Simulation summary

DD-PBE0 on HSE06 geometries run on gallium nitride, pair made of a lithium atom occupying a gallium lattice site and a sulfur atom occupying a nitrogen lattice site, charge 0, spin 1/2, about Cs symmetry, nucleus: Ga with 4 N at 1.93 to 1.94 Å, 1.94 Å from the atom with the most spin, mean of 2 alike finished: ⁶⁹Ga quadrupolar coupling constant CQ = 11.2 MHz, Voronoi atomic spin population ρ = -0.006 electrons
HSE06 run on monoclinic gallium oxide, pair made of a beryllium atom occupying a gallium lattice site and a calcium atom occupying a gallium lattice site, charge -1, spin 1/2, on the Ga site with 4 O at a mean 1.84 Å and the Ga site with 6 O at a mean 2.00 Å, about C1 symmetry, nucleus: Ga with 4 O at 1.84 to 1.87 Å, 2.92 Å from the atom with the most spin finished: ⁶⁹Ga quadrupolar coupling constant CQ = 21.6 MHz, asymmetry parameter η = 0.56, Voronoi atomic spin population ρ = -0.002 electrons, net s-electron spin within the atom's projector augmented-wave sphere = -0.001 electrons, integrated p spin density inside the atomic PAW sphere = -0.001 electrons
DD-PBE0 on HSE06 geometries run on 4H-silicon carbide [P6_3mc, No. 186], pair made of a gallium atom occupying a silicon lattice site and a carbon vacancy, 4H polytype, charge 0, spin 1/2, on the hexagonal site of Si and the quasi-cubic site of C, about Cs symmetry, nucleus: Ga with 3 C at 1.98 to 2.00 Å, part of the defect, 3.11 Å from the atom with the most spin finished: ⁶⁹Ga quadrupolar coupling constant CQ = 76.5 MHz, Voronoi atomic spin population ρ = 0.017 electrons